Q: What does PET-OMat-S (machine-learned potential) give for ordered AgGa2AsSe1.5S0.5 in C2, monoclinic?
A: The transverse sound velocity v_t of the polycrystalline aggregate is 2.125 km/s and the elastic-constant Debye temperature T_D is 243.3 K.

Task: estimate the optB88-vdW result for BaInP in Pnma, orthorhombic (remark: doubtful: it includes the strain energy of another functional's geometry).
Answer: E_f -0.90 eV atom⁻¹

Task: estimate the DFT-PBEsol result for the (111) surface of Mg2Sc6N in Fm-3m (5.2 Å film).
Answer: γ_surf 1.27 J/m^2

Q: What does AK13 give for Ta substituting for Ga in GaS in R-3m (1 in 14)?
A: The M_tot per cell is 1.996 μ_B and the highest spin magnetic moment among all atomic sites is 1.386 μ_B.

Task: estimate the DFT-r2SCAN result for a neutral Hf-on-Sb antisite defect (Hf_Sb) (next to 3 Hf and 3 Zr) in ordered Hf0.25Zr0.75Sb0.5P0.5 in P3m1, trigonal (simulation box of 32 atoms).
Answer: density of states within about 0.4 eV of the Fermi energy 0.463 states/eV per atom

Q: What does G0W0+BSE give for the (0001) surface of Li3As in P63/mmc (7.8 Å film)?
A: The E_B of the lowest-lying direct exciton is 0.593 eV and the spectral position of the lowest-energy bright exciton is 2.020 eV.

Task: estimate the DFT-r2SCAN result for the LiVF6 (010) surface in C2/m, monoclinic (10.8 Å slab).
Answer: ionization potential 10.01 eV

Q: What does DFT-PBEsol give for Fr4RbBr5 in Immm, orthorhombic?
A: The atomic volume is 47.5 Å^3/atom.

Task: estimate the DFT-HSE06 result for the (100) surface of FePtCu in Imm2 (5.4 Å film).
Answer: total magnetic moment per atom 1.21 μB/atom

Q: What does DFT-HSE06 give for the Sc5CoNi4 (110) surface in P4/mmm, tetragonal (6.6 Å slab)?
A: The density of states within about 0.2 eV of the Fermi energy is 0.408 states/eV per atom, the DOS spin polarization near E_F is 2.67 % and the highest spin magnetic moment among all atomic sites is 1.622 μ_B.

Task: estimate the DFT-r2SCAN result for TaWCo3Ni3 in Amm2.
Answer: density of states within about 0.4 eV of the Fermi energy 0.672 states/eV per atom

Q: What does AM05 give for B2 CoGa in Pm-3m?
A: The density of states within about 0.4 eV of the Fermi energy is 0.622 states/eV per atom.

Task: estimate the SCAN+rVV10 result for the MgAgCu2 (100) surface in I4/mmm, tetragonal (3.8 Å slab).
Answer: workfunction 4.05 eV

Task: estimate the mBEEF result for a neutral Zn self-interstitial (Zn_i) in SrZn4Ge3 in P4/mmm, tetragonal (simulation box of 32 atoms).
Answer: density of states within about 0.4 eV of the Fermi energy 0.231 states/eV per atom

Q: What does DFT-r2SCAN give for a neutral vacant Sb site (Va_Sb) in Au2GeSb in R-3m, rhombohedral (relative to the pure elements, supercell of 28 atoms) (remark: doubtful: the cell's symmetry or starting geometry may have kept it from a lower structure)?
A: The defect formation enthalpy ΔH_f is 1.25 eV.

Q: What does DFT-PBEsol give for the ordered Cd0.8Hg0.2Se0.2Te0.8 (010) surface in Cm, monoclinic (6.8 Å slab)?
A: The γ_surf is 0.28 J/m^2.

Task: estimate the BEEF-vdW result for a neutral Sb-on-Pt antisite (site 1 of 5) in LaPt5Sb in P-1 (42-atom cell).
Answer: density of states within about 0.4 eV of the Fermi energy 0.442 states/eV per atom

Q: What does DFT-HSE06 give for ordered CaSn0.5Si0.5O3 in C2/m, monoclinic?
A: The E_f is -2.49 eV atom⁻¹.

Task: estimate the DFT (LDA) result for Ti6CrGa5 in Immm, orthorhombic.
Answer: theoretical VBM–CBM gap 0.00 eV

Q: What does DFT-r2SCAN give for WMoC in P-3m1, trigonal?
A: The density of states within about 0.4 eV of the Fermi energy is 0.472 states/eV per atom.

Task: estimate the PET-OMat-S+D3(BJ) (machine-learned potential) result for Ga8BiSe7 in C2/m (close pair).
Answer: pair interaction energy (negative = attractive) -0.272 eV

Q: What does DFT (LDA) give for the Li6S2Se (101) surface in I4/mmm, tetragonal (11.9 Å slab)?
A: The ionization potential is 5.24 eV.

Task: estimate the DFT-r2SCAN result for the (100) surface of TiRhSi in Pnma (6.2 Å film).
Answer: theoretical VBM–CBM gap 0.00 eV

Q: What does DFT-r2SCAN give for a neutral Ir-on-Al antisite defect (Ir_Al) in ordered IrGa0.75Al0.25 in P4/mmm, tetragonal (simulation box of 32 atoms)?
A: The average outward breathing displacement of the defect's nearest neighbours is 0.070 angstrom and the largest atomic shift in the host crystal is 0.104 angstrom.